According to DFT (r2SCAN), GaNb₃(PO₄)₆ [R3] has a rigidity modulus of 43.0 GPa, a Young's modulus of 107 GPa, a Poisson's ratio of 0.24, a density of 3.21 g/cm³, an inverse volume compressibility of 65.2 GPa and an A^U of 1.5.